r²SCAN+rVV10 run on rhombohedral Fr₂O (space group No. 166) finished: mean Bader charge on francium atoms = 0.71 e, mean Bader charge on oxygen atoms = -1.43 e
r2SCAN meta-GGA run on VCo3Ni4 (space group I4/mmm) finished: V/N = 11 Å³/atom
r2SCAN meta-GGA run on monoclinic La₄C₇ (space group No. 14) finished: ΔE_hull = 12 meV per atom, E_coh = 6.59 eV atom⁻¹, ρ = 5.48 g/cm3
r2SCAN meta-GGA run on tetragonal Fe₃Ni (space group No. 123) finished: Fe 3d partial density of states at the Fermi level per eV per Fe atom = 0.38, Ni 3d partial density of states at the Fermi level per eV per Ni atom = 0.68
HSE06 hybrid DFT run on rhombohedral Cs₂Ag₂CdCl₆ (space group No. 166) finished: theoretical min. direct gap = 3.25 eV, theoretical band gap with SOC = 3.18 eV
r2SCAN meta-GGA run on Hf2C (space group P-3m1) finished: V_zz(Hf) = 2.03 ×10²¹ V/m², EFG asymmetry (Hf) = 0.00, modulus of the hafnium nuclear quadrupole coupling e²Qq/h = 165 MHz, highest zero-field quadrupole resonance frequency of the Hf nuclei = 35.5 MHz, V_zz(C) = 0.21 ×10²¹ V/m², EFG asymmetry (C) = 0.00
r²SCAN+rVV10 shifted to the HSE06 gap run on trigonal Mg₃Sb₂ (space group No. 164) finished: theoretical onset–gap separation (E_onset − E_gap) = 1.30 eV, direct optical absorption onset E_onset at 10 μm⁻¹ = 2.11 eV, α at 589 nm (direct transitions only) = 9.9 per μm, ideal solar cell efficiency η (thickness L = 0.5 μm, direct absorption) = 4.9 %
r²SCAN+U run on orthorhombic MgCrF₅ (space group No. 71) finished: V_zz(Mg) = -3.70 ×10²¹ V/m², EFG asymmetry (Mg) = 0.55, modulus of the magnesium nuclear quadrupole coupling e²Qq/h = 17.8 MHz, highest zero-field quadrupole resonance frequency of the Mg nuclei = 5.08 MHz, V_zz(Cr) = 0.84 ×10²¹ V/m², EFG asymmetry (Cr) = 0.47
r²SCAN+U+rVV10 shifted to the HSE06 gap run on monoclinic Rb₂MoI₂Br₄ (space group No. 12) finished: RI (long-wavelength limit) = 2.10, high-frequency dielectric constant = 4.41, refractive index at 589 nm = 2.51, long-wavelength Δn = 0.035, Δn at 589 nm = 0.564, direct optical absorption onset E_onset at 1 μm⁻¹ = 1.70 eV
r2SCAN meta-GGA run on Ta4GeC2N (space group P-6m2) finished: E_f = -0.7 eV atom⁻¹
r2SCAN meta-GGA run on NaLi3BaB6O12 (space group R-3) finished: mean Bader charge on sodium atoms = 0.88 e, mean Bader charge on lithium atoms = 0.90 e, mean Bader charge on barium atoms = 1.68 e, mean Bader charge on boron atoms = 2.42 e, mean Bader charge on oxygen atoms = -1.65 e
r²SCAN+rVV10 run on tetragonal Cs₂PbCl₄ (space group No. 139) finished: average electron effective mass = 0.40 m_e
r2SCAN meta-GGA run on gamma1-Cr₅Al₈ (space group No. 217) finished: mean Bader atomic volume of chromium = 15.2 Å³, mean Bader atomic volume of aluminum = 14.3 Å³
r2SCAN meta-GGA run on cubic ScMgAu₂ (space group No. 225) finished: optical absorption per unit volume of a small spherical particle in water between 400 and 700 nm = 31 μm²/μm³, optical absorption per unit volume of a small spherical particle in water between 700 and 1350 nm = 2.7 μm²/μm³
r²SCAN+U run on monoclinic BaTb₂Mn₂O₇ (space group No. 12) finished: oxygen 2p occupation number per atom = 5.0, DOS-weighted average of E − E_F over occupied O 2p states = -3.93 eV
r²SCAN+U run on monoclinic Ca₂NiAtO₆ (space group No. 14) finished: E_f = -1.8 eV atom⁻¹
r2SCAN meta-GGA run on tetragonal Hf₂MoIr (space group No. 123) finished: hafnium 5d occupation number per atom = 3.0, DOS-weighted average of E − E_F over occupied Hf 5d states = -2.41 eV, molybdenum 4d occupation number per atom = 5.5, DOS-weighted average of E − E_F over occupied Mo 4d states = -1.52 eV, iridium 5d occupation number per atom = 7.9, DOS-weighted average of E − E_F over occupied Ir 5d states = -3.36 eV
r²SCAN+U run on MgTi4O8 (space group F-43m) finished: m*_DOS (electrons) = 1.7 m_e, conduction band effective density of states N_c at room temperature = 5.8e+19 per cm³, splitting between the lowest CB and the next like-spin CB = 0.09 eV, hole effective mass = 6.9 m_e, hole DOS mass m_dh = 7.5 m_e, effective density of states at the valence band edge at room temperature = 5.2e+20 per cm³
r2SCAN meta-GGA run on monoclinic YAu₃Ga₃ (space group No. 11) finished: gallium 4p occupation number per atom = 2.2, DOS-weighted average of E − E_F over occupied Ga 4p states = -3.70 eV
r2SCAN meta-GGA run on Ca2PaPuN4 (space group P2/m) finished: Pa–N nearest-neighbor distance = 2.31 Å, Pu–N nearest-neighbor distance = 2.44 Å, Ca–N nearest-neighbor distance = 2.52 Å
r2SCAN meta-GGA run on monoclinic FeRh₅ (space group No. 12) finished: highest spin moment in any atom-centred sphere = 3.33 Bohr magnetons
r²SCAN+rVV10 run on tetragonal CuGa₅Te₈ (space group No. 111) finished: average electron effective mass = 0.33 m_e
r2SCAN meta-GGA run on orthorhombic ZrPtGe (space group No. 62) finished: Drude plasma frequency = 0.95 eV, rms band velocity at the Fermi level = 3.26 ×10⁵ m/s, resistivity–mean free path product (ρλ) = 183 ×10⁻¹⁶ Ω m², ħω_p,min = 0.86 eV, ħω_p (max) = 1.10 eV, figure of merit ρλ along the optimal transport axis = 136 ×10⁻¹⁶ Ω m²
r2SCAN meta-GGA run on tetragonal CaHfV₂O₈ (space group No. 119) finished: theoretical min. direct gap = 2.98 eV, theoretical band gap with SOC = 2.98 eV